First-principles data

α-MoSi2 in I4/mmm, (110) surface, 11.4 Å film | DFT-LDA | work function: 4.68 eV [experiment: MoSi2 (I4/mmm): work function = 4.5 eV (approximate mid-value of reported values)]
CaF2 in Pnma, (010) surface, 8.9 Å film | DFT (PBEsol) | ionization potential: 7.71 eV [experiment: CaF2 (Fm-3m): ionisation energy = 11.96 eV (printed as work function, counted from valence band top)]
L10 NiFe in P4/mmm, (110) surface, 8.9 Å film | DFT (PBE) | largest spin moment on one atom: 2.963 μB
TiTaSi4 in F222, neutral antisite Ti on the Ta sublattice, 36-atom simulation cell | r2SCAN meta-GGA | mean outward shift of the defect site's first shell of neighbours: -0.023 Å | largest shift of a host atom: 0.049 Å
BiSb3Se3Te3 in Pm, sheet, 3 layers | PBE+D3 (remark: doubtful: it includes the strain energy of another functional's geometry) | cleavage energy: 0.43 J/m2
hexagonal tungstia in P6/mmm | SevenNet-l3i5 (machine-learned potential) | bulk modulus: 163 GPa [experiment: WO3 (P21/c): bulk modulus = 27 GPa]
ordered AlP0.25Sb0.25As0.5 in Cm | DFT-LDA (remark: doubtful: it includes the strain energy of another functional's geometry) | formation energy: -0.38 eV/atom
HfZrGe2O8 in I-4 | MACE-MPA-0+D3(BJ) (machine-learned potential) | shear modulus (Hill average): 94.48 GPa | Young's modulus (Hill average): 247.9 GPa | elastic constant C11: 400.2 GPa | elastic constant C12: 152.7 GPa | elastic constant C13: 141.4 GPa | elastic constant C33: 318.6 GPa
Ta6NiZn in Pm-3, Cd-on-Zn substitution, on 1 of 4 sublattice sites | DFT (PBEsol) | lattice constant a: 5.094 Å | mean distance from the doped site to its 12 nearest neighbours: 2.916 Å | change in volume per atom: 0.972 %
CdSnTe3 in R3m, (11-20) surface, 6.5 Å film | DFT (PBE) | ionization potential: 5.06 eV
B1 strontium monoselenide(110) slab, film 13.2 angstroms in thickness | r2SCAN meta-GGA | surface energy: 0.81 J/m2
Rb3NbO8 in I-42m, neutral vacant Rb site (8-fold site), 24-atom simulation cell | DFT (PBE) | calculated widest gap near the Fermi level: 2.630 eV | calculated gap between filled and empty levels: 0.000 eV